interfacial Ge at coincident Ru(0001)/low-quartz SiO2(0001) (O-terminated), interfacial solute density of one atom per 0.82 nm², 13:4 surface cells in coincidence at 13.9°, SiO2 side strained by -0.9% and -0.9% by RPBE (remark: not checked against measurements; an idealized interface, with no sites tried inside the SiO2) → segregation energy from a substitutional site in bulk Ru (negative if bound) (most stable site) -1.06 eV